Computed values

r²SCAN predicts that the monoclinic Ba1 Ge3 Hf4 O16 Rb2 (010) surface (Cm, monoclinic) has an E_surf of 0.88 J/m^2.
r²SCAN predicts that the orthorhombic Hf1 Mg1 O8 Sb2 (100) surface (Cmmm, orthorhombic) has an E_surf of 0.84 J/m^2.
r²SCAN gives the (121) surface of AgBeAuSiTe4 (I-4) (remark: may be polar) an E_surf of 0.34 J/m^2.
r²SCAN gives the (101) surface of Be2SnGeP4 (I-4) an E_surf of 1.05 J/m^2.